Simulation summary

Sr2Ga3 (Cmcm) | DFT (PBEsol) | Debye temperature derived from elastic moduli 265.1 K
Ni2In3Sn (Pn-3m) | hybrid DFT (HSE06) | Debye temperature derived from elastic moduli 293.2 K
Cs2ZnSnSe4 (I-42m) | DFT (LDA) | Debye temperature derived from elastic moduli 173.2 K
Al8P5Bi3 (Pm) | MACE-MPA-0 (machine-learned potential) | Debye temperature derived from elastic moduli 297.2 K
ZrGeO4 (P4/nbm) | rigid-ion Morse (force field) | Debye temperature derived from elastic moduli 604.2 K
Cs2Tl3Cl5 (C2/m) | DFT (PBEsol) | Debye temperature derived from elastic moduli 89.87 K
La2IrPd (P4/mmm) | DFT (PBEsol) | Debye temperature derived from elastic moduli 162.5 K
RuBiAs (P21/c) | DFT (PBEsol) | Debye temperature derived from elastic moduli 240.5 K
MgY2MnB (P4/mmm) | hybrid DFT (HSE06) | Debye temperature derived from elastic moduli 419.0 K
LaScV2O8 (I-4m2) | hybrid DFT (HSE06) | Debye temperature derived from elastic moduli 450.2 K
Y3BiTe2 (C2/m) | DFT (PBEsol) (remark: doubtful: it relaxed to a cell whose proportions differ from the given one's by over 8%) | Debye temperature derived from elastic moduli 226.0 K
ordered AgInSe0.5Te1.5 (C2) | DFT (PBEsol) | Debye temperature derived from elastic moduli 164.6 K
Hf2TaMoSi2 (Pmn2_1) | DFT (PBEsol) | Debye temperature derived from elastic moduli 411.4 K
ZrRuAl (Cmcm) | DFT (PBEsol) | Debye temperature derived from elastic moduli 406.6 K
V3C2 (P4/mbm) | DFT (PBEsol) | Debye temperature derived from elastic moduli 864.7 K
Sc3Cu2AgSe6 (P-31m) | DFT (PBEsol) | Debye temperature derived from elastic moduli 278.4 K